Within DFT (r2SCAN), the (10-11) surface plane of ruthenium boride Ru$_2$B (space group P-6m2) is found to have a surface energy of 2.92 J/m².
Within r2SCAN+rVV10, the (110) surface of Li3AsO4 (space group Pmn21) is found to have a surface energy of 0.67 J/m².
The (30-2) surface plane of cadmium aluminum telluride Cd$_2$Al$_2$Te$_5$ (space group C2) was studied in r2SCAN+rVV10, where its surface energy equals 0.46 J/m².
The (012) surface of WMoP2N2 (space group Pmc21) was studied in DFT (r2SCAN) (remark: may be polar), where its surface energy equals 2.20 J/m².
Within DFT (r2SCAN), the (131) surface of TiTa3Si2 (space group Cmmm) is found to have a surface energy of 2.66 J/m².
Within DFT-PBEsol, the (101) surface of Nd2NiIn (space group Cmcm) (no spin) is found to have a surface energy of 0.98 J/m².
Within DFT (r2SCAN), the (01-12) surface plane of gallium aluminum carbide Ga$_2$Al$_2$C (space group R-3m) is found to have a surface energy of 1.04 J/m².
Within DFT (r2SCAN), the (110) surface plane of Co$_{17}$Ni$_{12}$ intermetallic (space group I-43m) is found to have a surface energy of 2.22 J/m².
The (20-21) surface plane of Ba$_2$PdPt intermetallic (space group P-3m1) was studied in DFT (r2SCAN), where its surface energy equals 0.67 J/m².
Within r2SCAN+rVV10, the (110) surface plane of cesium tin selenide Cs$_2$SnSe$_3$ (space group C2/m) (remark: perhaps lowered by a distortion) is found to have a surface energy of 0.21 J/m².
Within r2SCAN+rVV10, the (01-10) surface plane of strontium promethium cadmium fluoride SrPmCdF$_7$ (space group P-1) is found to have a surface energy of 0.79 J/m².
The (021) surface plane of calcium manganese beryllium arsenide Ca$_7$Mn$_{16}$BeAs$_{16}$ (space group Pm) was studied in DFT (r2SCAN), where its surface energy equals 1.03 J/m².
Within DFT (r2SCAN), the (10-10) surface plane of HfTaPd$_6$ intermetallic (space group P6$_3$/mmc) is found to have a surface energy of 1.91 J/m².
Within DFT (r2SCAN), the (112) surface plane of lithium strontium osmium oxide LiSr$_2$OsO$_6$ (space group I4/m) is found to have a surface energy of 0.74 J/m².
Within DFT (r2SCAN), B1 La3 N1 (031) (space group Pnma) (remark: perhaps lowered by a distortion) is found to have a surface energy of 0.75 J/m².
The (11-22) surface of Ba23ZnSb8(BO3)8 (space group P3m1) was studied in DFT (r2SCAN), where its surface energy equals 0.65 J/m².